DFT results

When ZnSnO3 (space group Amm2) is calculated with revTPSS (remark: doubtful), the harmonic average of the effective mass of holes over crystal directions is 1.421 m₀. When ZnTl<sub>2</sub>SiP<sub>4</sub> (space group I-42m, No. 121) is calculated with DFT (r2SCAN), the harmonic average of the effective mass of holes over crystal directions is 0.144 m₀.